compound & space group & case & method & remark & result \\
\hline
CoNi5Si3 & Amm2 & - & BLYP & - & density of states within about 0.2 eV of the Fermi level 0.476 states/eV per atom \\
Y$_{2}$Fe$_{2}$In & Cmmm & +1.6% biaxial strain in the (010) plane & DFT (LDA) & - & density of states within about 0.2 eV of the Fermi level 0.961 states/eV per atom \\
TaWMo4CuIr & Pmm2 & +3% biaxial strain in the (010) plane, other dimensions held & r2SCAN+SOC & doubtful: the average over energy may be far from the value at the Fermi level itself, and can even change the other way & density of states within about 0.2 eV of the Fermi level 1.048 states/eV per atom \\
URuSn$_{5}$ & P4/mmm & - & DFT-PBEsol & - & density of states within about 0.2 eV of the Fermi level 1.294 states/eV per atom; spin polarisation near the Fermi level 61.93 %; shear modulus (Hill average) 45.57 GPa; Young's modulus (Hill average) 117.9 GPa; elastic constant C11 154.9 GPa; elastic constant C12 62.85 GPa \\
Nb$_{6}$MnMg & Pm-3 & on the lattice of Nb6MnAl & LAK & doubtful & density of states within about 0.2 eV of the Fermi level 0.552 states/eV per atom \\
copper(II) cyanamide & R-3m & -4.5% uniaxial strain along [0001] & DFT-r2SCAN & - & density of states within about 0.2 eV of the Fermi level 0.454 states/eV per atom; mean Fermi velocity 4.148 10⁵ m/s; energy relative to the unstrained cell 19.50 meV/atom; uniaxial stress, positive in tension -13.22 GPa \\
α-elemental chromium & - & -0.5% biaxial strain in the (001) plane & DFT (LDA) & - & density of states within about 0.2 eV of the Fermi level 0.676 states/eV per atom; mean Fermi velocity 5.562 10⁵ m/s; energy relative to the unstrained cell 1.073 meV/atom; mean in-plane stress, positive in tension -3.189 GPa \\
Ti$_{3}$CoPt$_{2}$Si$_{3}$ & P3m1 & +2% biaxial strain in the (0001) plane, other dimensions held & OFR2 & - & density of states within about 0.2 eV of the Fermi level 0.581 states/eV per atom \\
Ta$_{3}$VCo$_{2}$ & Fmm2 & - & DFT-r2SCAN & - & density of states within about 0.2 eV of the Fermi level 0.892 states/eV per atom \\
OsRhPtNi & Pmmm & - & DFT-r2SCAN & - & density of states within about 0.2 eV of the Fermi level 1.373 states/eV per atom; mean Fermi velocity 3.258 10⁵ m/s \\
Ti$_{2}$Fe$_{2}$Ir$_{2}$SnAl & P-4m2 & -2% uniaxial strain along [110] & SCAN+rVV10 & - & density of states within about 0.2 eV of the Fermi level 0.237 states/eV per atom; spin polarisation near the Fermi level 93.97 %; largest spin moment on one atom 0.895 μB \\
Mg$_{3}$RuPd$_{2}$Ge$_{3}$ & P-62m & - & DFT-r2SCAN & - & density of states within about 0.2 eV of the Fermi level 0.426 states/eV per atom \\